1. electron-impact ion-pair formation from gas-phase CF3CH=CHF giving CHFCHCF2⁺ and F⁻, parent molecule: (E)-1,3,3,3-tetrafluoropropene: PBE0-D3(BJ)//ωB97X-D3(BJ) (remark: not checked against measurements) thermochemical threshold E_th(0 K) 9.13 eV
2. gas-phase dissociative electron attachment e⁻ + TiF4(SMe2) → TiF4⁻ + Me2S: r²SCAN-D4//ωB97X-D3(BJ) (remark: not checked against measurements) thermochemical threshold E_th(0 K) -0.57 eV